| crystal | system | theory | remark | binding energy (positive if they attract) (Lu_Hf(-1) + S_O(+8) → Lu_Hf–S_O(+7)) [eV] |
|---|---|---|---|---|
| baddeleyite-type hafnium dioxide | substitutional S on the O site neighboring substitutional Lu on the Hf site | r2SCAN | Lu_Hf–S_O(+7) may not be converged; S_O(+8) may not be converged; a level of Lu_Hf–S_O may be missing | 1.84 |